Simulation summary

MoC (molybdenum monocarbide) (space group P-6m2, #187), Au diffusing by the vacancy mechanism, substitutional on the Mo site, paired with a Mo vacancy, chemical potentials limited by the elemental phases or spontaneous vacancy formation, competing compounds neglected
functional: optB86b-vdW on r²SCAN geometries
remark: the same calculation in r2SCAN missed its lab check; diffusion in real samples may be far faster
activation energy for diffusion including vacancy formation in the molybdenum-rich limit: 8.65 eV
activation energy for diffusion including vacancy formation in the carbon-rich limit: 8.20 eV

Ti2AlN (space group P63/mmc), V migration by the vacancy mechanism, on Al's site, paired with a vacancy of Al
functional: RPBE on r²SCAN geometries
remark: the same calculation in r2SCAN missed its lab check; an upper bound; diffusion in real samples may be far faster
activation energy of diffusion with equilibrium vacancies, referenced to bulk Al: 3.79 eV

TiSi2 (titanium disilicide) (space group Cmcm, #63), La diffusing by the vacancy mechanism, on the Si site, paired with a V_Si, axes a < c < b, rich limits from the pure elements or spontaneous vacancy formation, competing phases ignored
functional: optB86b-vdW on r²SCAN geometries
remark: the same calculation in r2SCAN missed its lab check; diffusion in real samples may be far faster
activation energy for diffusion including vacancy formation in the titanium-rich limit: -0.06 eV
activation energy for diffusion including vacancy formation in the silicon-rich limit: 0.79 eV

Mo3Si (trimolybdenum silicide) (space group Pm-3n, #223), Cr diffusing by the vacancy mechanism, substitutional on the Mo site, paired with a Mo vacancy, chemical potentials limited by the elemental phases or spontaneous vacancy formation, competing compounds neglected
functional: optB86b-vdW on r²SCAN geometries
remark: the same calculation in r2SCAN missed its lab check; diffusion in real samples may be far faster
activation energy for diffusion including vacancy formation in the molybdenum-rich limit: 4.70 eV
activation energy for diffusion including vacancy formation in the silicon-rich limit: 4.29 eV

RhAl (rhodium aluminide) (space group Pm-3m, #221), Ni diffusing by the vacancy mechanism, substitutional on the Rh site, paired with a Rh vacancy, chemical potentials limited by the elemental phases or spontaneous vacancy formation, competing compounds neglected
functional: DFT-r2SCAN
remark: this method missed its lab check; an upper bound; diffusion in real samples may be far faster
activation energy for diffusion including vacancy formation in the rhodium-rich limit: 5.24 eV
activation energy for diffusion including vacancy formation in the aluminum-rich limit: 3.45 eV

OsAl (space group Pm-3m, #221), Pd diffusing by the vacancy mechanism, substitutional on the Al site, paired with an Al vacancy, chemical potentials limited by the elemental phases or spontaneous vacancy formation, competing compounds neglected
functional: DFT-r2SCAN
remark: this method missed its lab check; a lower, disordered structure isn't counted; an upper bound; diffusion in real samples may be far faster
activation energy for diffusion including vacancy formation in the osmium-rich limit: 5.91 eV
activation energy for diffusion including vacancy formation in the aluminum-rich limit: 6.79 eV

Ta2AlC (space group P6_3/mmc, #194), Bi diffusing by the vacancy mechanism, on the Al sublattice, in a pair with one Al vacancy
functional: RPBE on r²SCAN geometries
remark: the same calculation in r2SCAN missed its lab check; may not be converged with the cell's size; diffusion in real samples may be far faster
activation energy of diffusion with equilibrium vacancies, referenced to bulk Al: 2.86 eV

Mo2C (dimolybdenum carbide) (space group Pbcn, #60), Nb diffusing by the vacancy mechanism, on the Mo site, paired with a V_Mo, axes a < c < b, rich limits from the pure elements or spontaneous vacancy formation, competing phases ignored
functional: RPBE on r²SCAN geometries
remark: the same calculation in r2SCAN missed its lab check; diffusion in real samples may be far faster
activation energy for diffusion including vacancy formation in the molybdenum-rich limit: 5.01 eV
activation energy for diffusion including vacancy formation in the carbon-rich limit: 4.74 eV